Computed values

Formula	Space group	System	Theory	Formation energy with Fermi level at valence band top (charge +2) [eV]	Formation energy with Fermi level at valence band top (charge +1) [eV]	Formation energy with Fermi level at valence band top (charge 0) [eV]	Formation energy with Fermi level at valence band top (charge -1) [eV]	Formation energy with Fermi level at valence band top (charge -2) [eV]
MgCd4Te5	No. 119	native tellurium interstitial (Te_i), growth conditions most conducive to defect formation	r2SCAN+rVV10 with HSE06 band edges	1.41	1.48	1.93	4.09	6.32